First-principles data

Pca21-phase Hf0.5Zr0.5O2 with Mo on 12.5% and vacancies on 6.25% of the cation sites, the vacancies compensating the dopant charge, zero stress, single Zr14Hf12Mo4O64 SQS, single domain, axis 1 ∥ long axis, axis 3 ∥ P (fluorite reference) by r2SCAN (remark: not checked against measurements; the polar phase is strongly distorted; uncertain, as one strain is very soft; functionals disagree widely) -> d33 -11.3 pm/V